formula & symmetry & system & functional & result & experiment \\
\hline
ordered MgS$_{0.5}$Te$_{0.5}$ & P4/mmm, no. 123 & - & MACE-MPA-0 (machine-learned potential) & average volume per atom 22.5 A^3/atom & - \\
MnCdS$_2$ & Cm, no. 8 & - & PBE0 & magnetic moment 0.00 μB per atom & - \\
HgPbTe$_2$ & P4/mmm, no. 123 & - & MACE-MPA-0 (machine-learned potential) & minimum optical phonon frequency ω$_{min}$ at the Γ point (imaginary modes negative) 14.61 cm^-1 & - \\
SnBaO$_2$ & P4mm, no. 99 & - & rev-vdW-DF2 & harmonic average of the effective mass of holes over crystal directions 0.977 m_0; isotropic shear modulus μ (Hill approximation) 26.97 GPa; E$_{VRH}$ 70.42 GPa; elastic constant C$_{11}$ 100.5 GPa; elastic constant C$_{12}$ 82.39 GPa & - \\
β-HgS & F-43m & - & PET-OMat-S (machine-learned potential) & bulk modulus K 47 GPa & HgS (cinnabar): bulk modulus = 19.4 GPa (isothermal, powder XRD) \\
PbGeSe$_2$ & P4mm, no. 99 & - & r²SCAN+rVV10 & average volume per atom 26.2 A^3/atom & - \\
VTiS$_4$ & P-3m1, no. 164 & -0.8% (0001) biaxial strain & PBE+D3(BJ) & strain along the (0001) plane normal 0.578 % & - \\
V$_2$Te$_3$ & R-3, no. 148 & - & LDA & calculated band gap E$_g$ 0.00 eV & - \\